BEEF-vdW gives Mn substituting for Co (site 1 of 3) in Co7B3 in P63mc (1 in 28) (remark: doubtful: it includes the strain energy of another functional's geometry) a substitution energy E_sub of -0.19 eV. DFT (PBEsol) predicts that an In(Sn) center in SnPd₄Ca₂Si₃ in No. 115 (1 in every 4 substituted) has a substitution energy E_sub of 0.18 eV. hybrid DFT (HSE06) gives an In(Zn) center (site 3 of 3) in Ga₃Zn₄CuLa₂ in No. 21 (1 in every 12 substituted) (remark: doubtful) a substitution energy E_sub of -0.24 eV. PBEsol+D3(BJ) predicts that a Zn(Ga) center (site 2 of 2) in Ga₃BP₄ in No. 115 (1 in every 12 substituted) (remark: doubtful: it includes the strain energy of another functional's geometry) has a substitution energy E_sub of 0.87 eV. PET-MAD-S 1.6 (machine-learned potential) gives Sb substituting for Ge (site 2 of 2) in Pd2Ge in P31m (1 in 9) a substitution energy E_sub of 0.22 eV. hybrid DFT (HSE06) gives In substituting for Ge in LuCo2Ge2 in I4/mmm (1 in 10) a substitution energy E_sub of 1.90 eV. hybrid DFT (HSE06) predicts that a Cu(Mg) center (site 4 of 4) in Mg₂SeTe in No. 8 (1 in every 16 substituted) has a substitution energy E_sub of 3.02 eV. mBEEF predicts that a Co(Ni) center in δ-Ni₂Al₃ in No. 164 (1 in every 18 substituted) (remark: doubtful: it includes the strain energy of another functional's geometry) has a substitution energy E_sub of 0.45 eV. PET-OMat-S (machine-learned potential) predicts that Sb substituting for Rh in L12 TaRh3 in Pm-3m (1 in 24) has a substitution energy E_sub of 0.77 eV. r²SCAN+D3(BJ) gives a Te(S) center in TlCd₂AgS₄ in No. 121 (1 in every 16 substituted) a substitution energy E_sub of 0.66 eV. DFT-LDA predicts that a Pb(Ag) center in Al₃Zn₄AgBa₂ in No. 115 (1 in every 4 substituted) (remark: doubtful: it includes the strain energy of another functional's geometry) has a substitution energy E_sub of -0.23 eV. rev-vdW-DF2 predicts that a Ba(Cs) center (next to 1 Bi, 4 Cs, 3 Rb and 3 Sb) in Cs₄Rb₂SbBi in No. 187 (1 in every 16 substituted) (remark: doubtful: it includes the strain energy of another functional's geometry) has a substitution energy E_sub of -0.10 eV. PET-OMat-S (machine-learned potential) gives Sb substituting for Pt in TiPtTe4 in P-3m1 (1 in 4) (remark: doubtful: it includes the strain energy of another functional's geometry) a substitution energy E_sub of 1.48 eV. SevenNet-l3i5 (machine-learned potential) predicts that Tl substituting for In in Sm3InN in Pm-3m (1 in 8) has a substitution energy E_sub of 0.34 eV. SevenNet-l3i5 (machine-learned potential) predicts that a Rh(In) center in InSb (1 in every 16 substituted) has a substitution energy E_sub of 0.85 eV. DFT (PBEsol) predicts that a Ga(In) center (site 1 of 3) in BiInAu in No. 156 (1 in every 12 substituted) has a substitution energy E_sub of 0.15 eV. PET-OMat-S+D3(BJ) (machine-learned potential) predicts that a Zn(Si) center in CdI2-type SiS₂ (1 in every 9 substituted) has a substitution energy E_sub of 2.40 eV. PET-OMat-S (machine-learned potential) predicts that a Cr(Fe) center in Fe₄EuSb₁₂ in No. 204 (1 in every 8 substituted) (remark: not the ground state) has a substitution energy E_sub of 0.57 eV. rVV10 predicts that an Al(Ge) center (site 2 of 2) in Ge₂Bi₂Te₅ in No. 160 (1 in every 8 substituted) has a substitution energy E_sub of 0.06 eV. DFT (r2SCAN) gives W substituting for Ta (next to 8 Ta) in Ta8Pt in Fmmm (1 in 32) a substitution energy E_sub of -0.19 eV. PET-MAD-S 1.6 (machine-learned potential) gives a Hf(Zr) center in Ta₂TiZrN₄ in No. 25 (-1% biaxial strain in the (001) plane (indexed on the ordered cell), 1 in 4) a substitution energy E_sub of -0.07 eV. DFT (PBEsol) gives a Hf(Ag) center in Ag₂O₃ in No. 43 (1 in every 12 substituted) a substitution energy E_sub of -9.46 eV. hybrid DFT (HSE06) predicts that a Te(Br) center (2-fold site) in CdInBr₃ in No. 62 (1 in every 24 substituted) has a substitution energy E_sub of 1.77 eV. r²SCAN+SOC gives a W(Hf) center in Ga₅RuHf in No. 123 (1 in every 4 substituted) a substitution energy E_sub of 2.94 eV.